First-principles data

1. cryolite-type Na3ScCl6: r²SCAN volumetric mass density 2.31 g/cm³, decomposition energy (negative if stable) -2 meV atom⁻¹, cohesive energy E_c 3.75 eV/atom
2. Ti2VC3 [P-3m1]: r²SCAN volumetric mass density 5.22 g/cm³, decomposition energy (negative if stable) 15 meV atom⁻¹, cohesive energy E_c 6.99 eV/atom, total density of states (TDOS) at E_F 0.35 per eV per atom
3. orthorhombic Sm2Ir2Al [Immm, no. 71]: r²SCAN volumetric mass density 11.28 g/cm³, decomposition energy (negative if stable) -13 meV atom⁻¹, total density of states (TDOS) at E_F 0.53 per eV per atom
4. orthorhombic CaLa2Ag4Zn2Al5 [Immm, no. 71]: r²SCAN volumetric mass density 5.82 g/cm³, cohesive energy E_c 3.37 eV/atom, total density of states (TDOS) at E_F 0.332 per eV per atom